Relaxed structures from a DFT study of anatase TiO2 with 4 P for Ti and 1 Ti vacancy in 16 formula units; lowest arrangement found, stress-free

They can include metastable forms, forms that only their symmetry keeps from distorting, and reference structures, such as a clean host or a free molecule. Many lattices were held, and may come from another functional. Learned potentials proposed many of the starting structures, and made any amorphous part.

A crystal, started in the anatase structure (32 O, 4 P and 11 Ti atoms), loosely relaxed in PBEsol with the lattice free:
47
Lattice="7.3939 -0.1245 0.008 -0.1225 8.3776 0.0596 0.0097 0.0782 9.2986" pbc="T T T"
O 3.722 1.938 0.374
O 3.347 6.567 0.356
O 0.214 1.418 0.533
O 5.469 8.261 0.542
O 0.154 7.085 0.821
P 7.003 -0.053 1.07
O 3.581 4.369 1.734
O -0.042 4.21 1.905
O 3.377 8.311 2.064
Ti -0.006 2.394 2.204
Ti 3.544 6.152 2.187
Ti 3.645 1.656 2.272
Ti -0.064 5.927 2.364
O 7.086 0.179 2.583
O 5.436 2.236 2.55
O 1.877 2.308 2.608
O 5.425 6.169 2.724
O 1.769 6.14 2.827
O -0.021 2.403 4.146
O 3.634 1.87 4.283
O -0.077 6.079 4.319
O 3.557 6.369 4.414
Ti 1.848 2.49 4.518
Ti 5.454 2.505 4.47
O 5.263 4.196 4.667
Ti 5.39 6.082 4.701
Ti 1.745 6.258 4.887
O 1.936 4.171 5.044
O 5.678 7.948 5.212
O 1.592 8.193 5.52
O 5.741 1.79 6.209
P 5.828 0.295 6.49
O 1.484 2.039 6.452
O 5.514 5.845 6.659
O 1.498 5.887 6.695
P 1.384 0.506 6.798
Ti 1.308 4.157 7.043
O 7.259 0.051 7.207
O 4.27 3.727 7.346
O 6.889 3.881 7.294
O 4.605 8.261 7.5
P 5.53 4.608 7.559
O 2.198 0.185 8.022
O 1.993 4.028 8.673
O 5.404 4.87 9.078
Ti 3.724 8.326 9.225
Ti 3.69 3.838 9.295

A crystal, started in the anatase structure (32 O, 4 P and 11 Ti atoms), loosely relaxed in PBEsol with the lattice free:
47
Lattice="7.3997 -0.0377 0.0286 -0.0365 8.4047 0.0381 0.0357 0.0547 9.2738" pbc="T T T"
O 3.555 6.623 0.317
O 3.853 2.01 0.395
O 1.793 0.224 0.461
O 7.071 1.394 0.575
O 7.185 7.096 0.804
P 0.387 0.131 1.055
O 3.654 4.455 1.732
O 7.366 4.198 1.923
O 3.847 8.364 2.012
Ti 7.311 2.385 2.226
Ti 3.629 6.227 2.178
Ti 3.722 1.684 2.272
Ti 7.3 5.924 2.352
O 1.93 2.415 2.516
O 0.319 0.351 2.571
O 5.469 2.279 2.65
O 1.786 6.276 2.706
O 5.463 6.249 2.785
O 7.382 2.405 4.167
O 3.661 1.912 4.278
O 7.33 6.038 4.301
Ti 1.876 2.575 4.382
O 3.606 6.421 4.367
Ti 5.474 2.558 4.589
O 5.292 4.256 4.733
Ti 5.437 6.156 4.781
Ti 1.779 6.313 4.754
O 1.99 4.252 4.953
O 1.579 8.275 5.162
O 5.687 7.969 5.472
O 5.811 1.809 6.31
O 1.588 2.068 6.311
P 1.535 0.52 6.511
O 1.524 5.981 6.585
P 5.977 0.347 6.727
O 5.561 5.888 6.725
Ti 1.417 4.243 6.937
O 0.121 0.175 7.167
O 7.015 3.95 7.233
O 4.384 3.737 7.336
O 2.662 0.079 7.403
P 5.641 4.615 7.567
O 5.159 8.421 8.022
O 2.113 4.085 8.569
O 5.537 4.814 9.094
Ti 3.538 8.389 9.174
Ti 3.786 3.869 9.272

A crystal, started in the anatase structure (32 O, 4 P and 11 Ti atoms), relaxed in PBEsol with the lattice free:
47
Lattice="7.5006 -0.0191 -0.053 -0.0223 8.1056 0.0175 -0.0647 0.0111 9.6783" pbc="T T T"
Ti 3.73 7.889 0.188
Ti 0.036 7.952 0.294
O 0.029 1.573 0.894
O 3.794 1.381 1.087
P 4.179 5.627 1.427
O 3.485 4.314 1.88
O 5.63 5.518 1.908
O 3.561 6.956 1.959
O 0.162 7.314 1.997
O 0.31 4.208 2.316
Ti 3.713 2.525 2.439
Ti 0.014 2.448 2.464
Ti 7.244 5.811 2.833
O 1.878 2.149 2.893
O 5.61 2.46 2.856
O 1.335 6.094 4.121
O -0.034 1.852 4.409
O 3.746 2.081 4.364
O 6.179 6.203 4.362
Ti 1.852 2.087 4.819
Ti 5.612 2.165 4.8
O 3.721 6.302 4.776
P 2.203 6.664 5.19
O 2.109 0.099 5.321
O 1.804 3.784 5.337
P 5.16 6.737 5.32
O 5.276 0.167 5.392
O 5.629 3.84 5.353
O 1.998 6.267 6.673
O 5.339 6.321 6.788
O 1.794 1.925 6.946
O 5.655 1.98 6.968
Ti 1.939 3.775 7.185
Ti 5.474 3.801 7.21
O -0.049 4.599 7.226
Ti 1.838 0.106 7.448
Ti 5.608 0.174 7.518
O 3.698 3.974 7.452
O -0.03 0.041 7.702
O 3.703 0.128 7.863
P -0.017 4.654 8.814
O 1.324 3.918 9.053
O 6.16 3.881 9.051
O 5.62 0.001 9.382
O -0.025 6.031 9.42
O 1.813 8.028 9.37
O 4.005 5.924 9.593

A crystal, started in the anatase structure (32 O, 4 P and 11 Ti atoms), relaxed in r2SCAN+rVV10 with the lattice free:
47
Lattice="7.4926 0 -0.0499 -0.002 7.9901 0.0159 -0.0612 0.0091 9.5987" pbc="T T T"
Ti 3.735 7.837 0.169
Ti 0.049 7.857 0.301
O 0.035 1.627 0.778
O 3.784 1.489 0.97
P 4.168 5.606 1.463
O 5.614 5.482 1.931
O 3.446 4.335 1.961
O 3.586 6.955 1.966
O 0.122 7.351 2.051
O 0.316 4.136 2.288
Ti 0.015 2.379 2.405
Ti 3.703 2.523 2.409
O 1.88 2.057 2.841
O 5.604 2.411 2.81
Ti 7.265 5.776 2.793
O 1.417 5.992 4.011
O 7.456 1.774 4.323
O 3.746 2.057 4.335
O 6.278 6.12 4.374
O 3.788 6.155 4.688
Ti 1.843 2.024 4.767
Ti 5.611 2.132 4.763
P 2.274 6.508 5.103
O 2.158 0.046 5.273
O 1.788 3.728 5.258
O 5.63 3.814 5.297
P 5.194 6.589 5.283
O 5.256 0.127 5.371
O 2.069 6.073 6.566
O 5.312 6.142 6.737
O 1.744 1.903 6.884
O 5.702 1.991 6.923
Ti 1.932 3.798 7.104
Ti 5.468 3.854 7.16
O -0.028 4.599 7.228
Ti 1.821 0.112 7.365
O 3.694 3.894 7.412
Ti 5.605 0.217 7.453
O -0.037 7.929 7.609
O 3.701 0.129 7.775
P 0.006 4.566 8.809
O 1.337 3.822 9
O 6.161 3.844 9.009
O 5.618 0.017 9.311
O 1.823 7.921 9.283
O 0.024 5.904 9.489
O 3.988 5.847 9.552

A crystal, started in the anatase structure (32 O, 4 P and 11 Ti atoms), relaxed in LDA with the lattice free:
47
Lattice="7.4377 -0.0019 -0.0439 -0.0041 7.9119 0.0198 -0.0535 0.0138 9.5488" pbc="T T T"
Ti 3.705 7.738 0.162
Ti 0.043 7.799 0.28
O 0.035 1.626 0.774
O 3.762 1.422 1.009
P 4.136 5.527 1.449
O 3.426 4.245 1.933
O 5.578 5.421 1.938
O 3.526 6.863 1.945
O 0.117 7.297 2.03
O 0.321 4.085 2.26
Ti 0.019 2.347 2.409
Ti 3.682 2.469 2.426
O 1.868 2.028 2.847
O 5.568 2.379 2.82
Ti 7.223 5.725 2.761
O 1.401 5.931 3.968
O 7.405 1.777 4.329
O 3.72 2.043 4.341
O 6.255 6.055 4.34
O 3.765 6.092 4.662
Ti 1.83 2.019 4.761
Ti 5.575 2.123 4.763
P 2.252 6.441 5.074
O 2.137 0.059 5.249
O 1.773 3.723 5.236
O 5.238 0.139 5.348
O 5.595 3.804 5.284
P 5.174 6.52 5.257
O 2.039 6.016 6.543
O 5.294 6.085 6.718
O 1.75 1.896 6.843
O 5.645 1.982 6.885
Ti 1.914 3.784 7.067
Ti 5.431 3.838 7.13
O -0.027 4.563 7.196
Ti 1.817 0.112 7.321
Ti 5.564 0.216 7.413
O 3.666 3.9 7.372
O -0.033 7.864 7.597
O 3.678 0.106 7.723
P 0.007 4.522 8.78
O 1.345 3.784 8.956
O 6.102 3.8 8.97
O 1.816 7.857 9.231
O 5.574 0.034 9.26
O 3.989 5.783 9.485
O 0.02 5.859 9.469
